{"formula": "Y2NiSb2", "sg": "P-4m2", "xc": "r2SCAN meta-GGA", "ΔH_f [eV/atom]": -1.13}
{"formula": "Pt3Sn5Ge", "sg": "I-4m2", "case": "(102) surface plane", "xc": "r2SCAN meta-GGA", "surface energy [J m⁻²]": 0.61}
{"formula": "tricalcium tungstate", "sg": "R3", "case": "(11-20) surface plane, against: GaN", "xc": "band alignment (HSE06, as a correction to r2SCAN)", "remark": "a learned potential puts a cut that couldn't be used 0.31 J/m² lower", "HSE06 conduction band offset relative to GaN [eV]": 0.89, "HSE06 hole injection barrier from GaN [eV]": 1.01, "limiting band-offset barrier for carriers from GaN at the most stable face (HSE06) [eV]": 0.89}
{"formula": "Gd15BiO24", "sg": "R3", "xc": "r2SCAN meta-GGA", "ρ_calc [g/cm³]": 7.79, "signed distance to the hull of all other phases (positive above) [meV/atom]": 113, "cohesive energy [eV/atom]": 6.73}
{"formula": "KNaGa2Te4", "sg": "C2/c", "xc": "r2SCAN+rVV10", "ρ_calc [g/cm³]": 4.50, "signed distance to the hull of all other phases (positive above) [meV/atom]": 23, "cohesive energy [eV/atom]": 3.02}
{"formula": "Sn3O4", "sg": "P42/mbc", "xc": "HSEsol", "theoretical smallest direct band-gap energy E_g,dir [eV]": 2.47, "ρ_calc [g/cm³]": 6.14, "signed distance to the hull of all other phases (positive above) [meV/atom]": 61}
{"formula": "SeO2", "sg": "P41212", "xc": "r2SCAN+rVV10", "magnetic moment per atom [μB/atom]": 0.00}
{"formula": "TiNbSnB3", "sg": "P-6m2", "xc": "r2SCAN meta-GGA", "ρ_calc [g/cm³]": 6.78, "signed distance to the hull of all other phases (positive above) [meV/atom]": 117, "cohesive energy [eV/atom]": 6.22, "N(E_F) [per eV per atom]": 0.31}